With PBEsol on HSE06 geometries, we obtain for substitutional S next to substitutional O in carbon (C) in Fd-3m (charge +1, spin 1/2, about Cs symmetry, nucleus: C with 3 C at 1.48 to 1.50 Å, with the most spin) a ¹³C isotropic hyperfine parameter a_iso of 129 MHz, an axial component b of the carbon-13 hyperfine tensor (A∥ = a + 2b) of 68.9 MHz and an atomic spin population (Voronoi partitioning) of 0.586 electrons.